{"compound": "CGePbSn", "space_group": "P-4m2", "system": "-1.6% biaxial strain in the (001) plane", "method": "PBE+D3(BJ)", "mean in-plane stress (negative in compression) [GPa]": -1.237}
{"compound": "O5SnW", "space_group": "Pmc21", "system": "+1.6% biaxial strain in the (100) plane, other dimensions held", "method": "MACE-MPA-0 (machine-learned potential)", "remark": "doubtful: it relaxed to a cell whose proportions differ from the given one's by over 8%", "mean in-plane stress (negative in compression) [GPa]": 1.183}